Simulation summary

formula; space group; system; method; remark; result
c-Si; -; C–F defect pair (C_i–F_i), net spin 1 μB at charge 0 and 0 μB at charge -1; HSE06 + one-dimensional multiphonon theory; "other routes probably dominate; such values missed their lab check badly, and real capture can be far faster"; "direct non-radiative multiphonon capture cross-section for electrons at room temperature, defect initially in charge state 0 1.1e-16 cm²; direct non-radiative multiphonon capture cross-section for electrons at 150 K, defect initially in charge state 0 4.7e-17 cm²; direct non-radiative multiphonon capture cross-section for electrons at 450 K, defect initially in charge state 0 2.5e-16 cm²; direct multiphonon electron capture coefficient at room temperature for the defect in charge state 0 2.3e-09 cm³/s; Ea of the electron capture cross section around 300 K, defect initially in charge state 0 0.05 eV"
ZrSi2; Cmcm, No. 63; Mn at the Zr position; RPBE on r2SCAN geometries; not checked against measurements; dissolution energy of Mn with elemental bulk Mn and Zr as reference states 2.62 eV